Computed values

formula; symmetry; functional; remark; E_mix (ref. Sr3GaO and Sr3AlO, both Pm-3m) [meV atom⁻¹]
Sr6AlGaO2 (strontium aluminum gallium oxide); Fm-3m, no. 225; hybrid DFT (HSE06); doubtful: the cell and its end members may not have kept one structure; 0.221